Task: estimate the r2SCAN+U result for orthorhombic CuMnO₃F [Imma, #74] (remark: has imaginary modes).
Answer: most imaginary phonon frequency -49 cm-1

Task: estimate the DFT-r2SCAN result for rhombohedral Mg₂NiCr₃S₈ [R3̄m, #166] (at a temperature of 300 K) (remark: metallic, and in good metals electrons carry most of the heat; the lattice part leaves out scattering by electrons, so may be too high).
Answer: lattice thermal conductivity (a) 6.8 W/(m K), lattice thermal conductivity (b) 6.8 W/(m K) and lattice thermal conductivity (c) 4.6 W/(m K)

Q: What does HSE06 + SOC give for free carriers (electrons) in orthorhombic germanium diselenide [Fdd2, #43]?
A: The highest power factor over relaxation time (300 K) is 8.5 ×10¹⁰ W/(m K² s), the highest power factor over relaxation time (600 K) is 15 ×10¹⁰ W/(m K² s) and the highest power factor over relaxation time (900 K) is 22 ×10¹⁰ W/(m K² s).

Task: estimate the DFT-HSE06 result for tetragonal Ca₃MgS₄ [P4/mmm, #123].
Answer: electronic permittivity 4.63, refractive index 2.15, birefringence 0.004, reflectance below the gap 0.133 and electronic polarisability 22.8 Å³ per formula unit

Q: What does HSE06 + SOC give for free carriers (electrons) in stephanite (Ag₅SbS₄)?
A: The Seebeck coefficient at 600 K (doping 1e+18 per cm³) is -450 μV/K, the Seebeck coefficient at 600 K (doping 1e+19 per cm³) is -262 μV/K and the Seebeck coefficient at 600 K (doping 1e+20 per cm³) is -126 μV/K.

Task: estimate the DFT-r2SCAN result for rhombohedral calcium cyanamide [R3̄m, #166].
Answer: strongest Raman line 249 cm-1, strongest Raman line percent of area 77, strongest Raman line efficiency 440 ×10⁻⁹ per cm per sr, total Raman efficiency 570 ×10⁻⁹ per cm per sr and mean electronic permittivity 3.20

Q: What does DFT-r2SCAN give for Nd2Tc2O7 [Fd-3m] (remark: without LO-TO splitting)?
A: The highest zone-center phonon is 708 cm⁻¹.

Task: estimate the DFT-r2SCAN result for chalcopyrite silver indium sulfide [I4̄2d, #122].
Answer: largest longitudinal e 0.38 C/m², largest longitudinal d 8.8 pC/N, largest shear d 16.8 pC/N, size of hydrostatic d 0.0 pC/N, largest longitudinal g 96.5 mV m/N and largest thickness coupling k2 1.8 %